Simulation summary

Compound & Space group & Case & Functional & Result \\
\hline
La2Ir & P-3m1 & - & vdW-DF & mean density of states in a window of roughly ±0.2 eV centred on E$_{F}$ 0.908 states/eV per atom; ⟨v$_{F}$⟩ 3.906 10⁵ m/s; unscreened plasma energy averaged over polarisation directions 3.636 eV; in-plane Drude plasma frequency 3.729 eV; c-axis Drude plasma frequency 3.442 eV; (ρλ)_avg over directions 17.63 10⁻¹⁶ Ω m² \\
B11 TiAu & P4/nmm & +1.6% uniaxial strain along [001] & r²SCAN+SOC & mean density of states in a window of roughly ±0.2 eV centred on E$_{F}$ 0.501 states/eV per atom; ⟨v$_{F}$⟩ 4.399 10⁵ m/s; strain energy per atom 1.581 meV atom⁻¹; uniaxial normal stress (compression negative) 1.856 GPa \\
tetragonal LaNbGe & P4/nmm & - & r²SCAN+SOC & mean density of states in a window of roughly ±0.2 eV centred on E$_{F}$ 0.731 states/eV per atom \\
CaAgZn2Al & Imm2 & - & PBEsol & mean density of states in a window of roughly ±0.2 eV centred on E$_{F}$ 0.485 states/eV per atom; unscreened plasma energy averaged over polarisation directions 6.981 eV; (ρλ)_avg over directions 8.897 10⁻¹⁶ Ω m² \\
cubic NbMnRuIr & F$\bar{4}$3m & ε$_{biax}$ = +1% in the (111) plane, all other strains zero & HSE06 & mean density of states in a window of roughly ±0.2 eV centred on E$_{F}$ 0.117 states/eV per atom; spin polarization around the Fermi energy -5.84 %; maximum local spin moment 4.306 Bohr magnetons; strain energy per atom 5.186 meV atom⁻¹; mean biaxial stress (tension positive) 5.420 GPa \\
tetragonal MnRuAl & P4/nmm & - & LDA & mean density of states in a window of roughly ±0.2 eV centred on E$_{F}$ 1.050 states/eV per atom \\
monoclinic AgCu$_{2}$Al$_{2}$ & Cm & - & PBEsol & mean density of states in a window of roughly ±0.2 eV centred on E$_{F}$ 0.188 states/eV per atom; unscreened plasma energy averaged over polarisation directions 6.359 eV; (ρλ)_avg over directions 13.71 10⁻¹⁶ Ω m² \\
orthorhombic Re$_{2}$CoSn$_{3}$ & Cmmm & at the lattice parameters of Mn$_{2}$CoSn$_{3}$ & PBEsol & mean density of states in a window of roughly ±0.2 eV centred on E$_{F}$ 0.856 states/eV per atom; spin polarization around the Fermi energy -30.12 %; maximum local spin moment 0.424 Bohr magnetons \\
trigonal ordered Hg$_{0.5}$Cd$_{0.5}$Te & P3m1 & - & LDA & mean density of states in a window of roughly ±0.2 eV centred on E$_{F}$ 0.586 states/eV per atom \\
Ge2MnSe4 & R-3m & at 2 GPa & rVV10 & mean density of states in a window of roughly ±0.2 eV centred on E$_{F}$ 0.436 states/eV per atom; spin polarization around the Fermi energy -28.09 %; maximum local spin moment 2.881 Bohr magnetons \\
cubic ZrRuPdGa & F$\bar{4}$3m & at the lattice parameters of ZrRuCoGa & HISS & mean density of states in a window of roughly ±0.2 eV centred on E$_{F}$ 0.511 states/eV per atom; ⟨v$_{F}$⟩ 5.190 10⁵ m/s \\
cubic MgTiCu$_{4}$ & F$\bar{4}$3m & - & PBEsol & mean density of states in a window of roughly ±0.2 eV centred on E$_{F}$ 0.569 states/eV per atom; G$_{VRH}$ 63.54 GPa; VRH-averaged elastic modulus E 164.3 GPa; elastic tensor component C$_{11}$ 198.0 GPa; elastic tensor component C$_{12}$ 99.09 GPa; elastic tensor component C$_{44}$ 75.16 GPa \\
Lu2ZrN3 & P-3m1 & on the lattice of Y2ZrN3 & HSE06 & mean density of states in a window of roughly ±0.2 eV centred on E$_{F}$ 0.152 states/eV per atom \\
hexagonal Mo$_{4}$SnGeC$_{2}$ & P$\bar{6}$m2 & at the lattice parameters of Mo$_{4}$AlGeC$_{2}$ & r2SCAN & mean density of states in a window of roughly ±0.2 eV centred on E$_{F}$ 0.537 states/eV per atom \\
orthorhombic Pb$_{3}$Ge$_{5}$ & Amm2 & +2.25% (010) biaxial strain & WC & mean density of states in a window of roughly ±0.2 eV centred on E$_{F}$ 0.253 states/eV per atom \\
Y3CuAl3Sn2 & P-62m & - & MS-B86bl & mean density of states in a window of roughly ±0.2 eV centred on E$_{F}$ 0.460 states/eV per atom \\
tetragonal Sr$_{2}$Fe$_{2}$OSe$_{2}$F$_{2}$ & I4/mmm & at p = 4 GPa & PBEsol+SOC & mean density of states in a window of roughly ±0.2 eV centred on E$_{F}$ 0.490 states/eV per atom; maximum local spin moment 3.337 Bohr magnetons; magnitude of the largest atomic orbital magnetic moment 0.055 Bohr magnetons \\
trigonal BaCaZn$_{2}$Ge$_{2}$ & P$\bar{3}$m1 & at the lattice parameters of BaCaZn$_{2}$Sn$_{2}$ & HSE06 & mean density of states in a window of roughly ±0.2 eV centred on E$_{F}$ 0.055 states/eV per atom \\
cubic WFeCoSi & F$\bar{4}$3m & at the lattice parameters of NbFeCoSi & LDA & mean density of states in a window of roughly ±0.2 eV centred on E$_{F}$ 1.117 states/eV per atom; ⟨v$_{F}$⟩ 2.146 10⁵ m/s; spin polarization around the Fermi energy -34.45 %; maximum local spin moment 1.206 Bohr magnetons \\
orthorhombic CoPtB$_{2}$ & Amm2 & - & revTPSS & mean density of states in a window of roughly ±0.2 eV centred on E$_{F}$ 0.431 states/eV per atom; ⟨v$_{F}$⟩ 3.984 10⁵ m/s \\
cubic Ta$_{3}$Ni & Pm$\bar{3}$n & - & r2SCAN & mean density of states in a window of roughly ±0.2 eV centred on E$_{F}$ 0.925 states/eV per atom \\
tetragonal RhPdZn$_{2}$ & P4/mmm & - & LDA (VWN)+SOC & mean density of states in a window of roughly ±0.2 eV centred on E$_{F}$ 0.241 states/eV per atom \\
AlSc2In & P4/mmm & - & BEEF-vdW & mean density of states in a window of roughly ±0.2 eV centred on E$_{F}$ 0.907 states/eV per atom; ⟨v$_{F}$⟩ 2.880 10⁵ m/s \\
monoclinic YGa$_{2}$Si$_{2}$ & C2/m & - & HSE06 & mean density of states in a window of roughly ±0.2 eV centred on E$_{F}$ 0.372 states/eV per atom \\